MnBaSi (P4/nmm, no. 129) by r2SCAN+rVV10 → total magnetic moment per atom 0.00 Bohr magnetons per atom
SrIr (R-3m) by r2SCAN+rVV10 → total magnetic moment per atom 0.00 Bohr magnetons per atom
V₃NbO₈ (Cm, no. 8) by r2SCAN+U → total magnetic moment per atom 0.00 Bohr magnetons per atom
Ti₃Te (I-4, no. 82) by r2SCAN → total magnetic moment per atom 0.04 Bohr magnetons per atom
stannite-type SnFeCu₂Se₄ by r2SCAN → total magnetic moment per atom 0.00 Bohr magnetons per atom
Ni2SiO4 (Fd-3m) by r2SCAN+U → total magnetic moment per atom 0.00 Bohr magnetons per atom
MgNi₂O₅ (Cmcm, no. 63) by r2SCAN → total magnetic moment per atom 0.00 Bohr magnetons per atom
Sr6ScCr(BO3)6 (R-3) by r2SCAN+U → total magnetic moment per atom 0.09 Bohr magnetons per atom
Ni₅O₈ (C2/m, no. 12) by r2SCAN+U → total magnetic moment per atom 0.00 Bohr magnetons per atom
V₆MgO₁₅ (Cm, no. 8) by r2SCAN → total magnetic moment per atom 0.09 Bohr magnetons per atom
Fe-langasite NbFe₃Sr₃Si₂O₁₄ by r2SCAN+U → total magnetic moment per atom 0.22 Bohr magnetons per atom
Nb2(PO4)3 (C2/c) by r2SCAN → total magnetic moment per atom 0.06 Bohr magnetons per atom
CrMn₂O₅ (P2/c, no. 13) by r2SCAN+U → total magnetic moment per atom 1.25 Bohr magnetons per atom
Cu₃BaO₄ (Cmmm, no. 65) by r2SCAN → total magnetic moment per atom 0.00 Bohr magnetons per atom
MnTe2O5 (Pbcn) by r2SCAN+U → total magnetic moment per atom 0.00 Bohr magnetons per atom
Mn₃Sb₄N₄H₁₀O₂S₈ (P-1, no. 2) by r2SCAN+rVV10 → total magnetic moment per atom 0.00 Bohr magnetons per atom
Y2P (P-3m1) by r2SCAN+rVV10 → total magnetic moment per atom 0.00 Bohr magnetons per atom
V₉S₈ (P1, no. 1) by r2SCAN → total magnetic moment per atom 0.00 Bohr magnetons per atom
CoAg₂F₆ (P4₂/mnm, no. 136) by r2SCAN → total magnetic moment per atom 0.00 Bohr magnetons per atom
pyrochlore Ru₂Ca₂O₇ by r2SCAN → total magnetic moment per atom 0.00 Bohr magnetons per atom
Eu2Co(SO4)2(TeO3)2 (P-1) by r2SCAN+U → total magnetic moment per atom 0.71 Bohr magnetons per atom
RhNiBa₂Si₂ (P-4m2, no. 115) by r2SCAN+rVV10 → total magnetic moment per atom 0.00 Bohr magnetons per atom
CoY₂C (Immm, no. 71) by r2SCAN+rVV10 → total magnetic moment per atom 0.00 Bohr magnetons per atom
NiLuO₃ (Imma, no. 74) by r2SCAN → total magnetic moment per atom 0.20 Bohr magnetons per atom